DFT results

Formula  Symmetry  Theory  Remark  Result
BaVSbO6  #149  PBEsol  -  conduction-band effective mass 0.92 m_0
YPdSn  #189  PBEsol  without LO-TO splitting  top zone-centre optical mode 189 1/cm
Cs3AsO4  #173  PBEsol  -  bulk modulus 7 GPa
BeCd3S4  #121  evGW0@PBEsol  -  calculated energy gap 2.65 eV